DFT results

We ran MEAM (force field) on the (11-20) surface plane of nickel trialuminide (NiAl$_{3}$) (R-3m, rhombohedral) (slab thickness = 7.2 Å) and found that its surface energy is 1.15 J/m2.

When the (010) NiPdSi$_{2}$ surface (Pmc2$_{1}$, orthorhombic) (slab thickness = 17.8 Å) is calculated with PBE, the surface energy is 1.70 J/m2.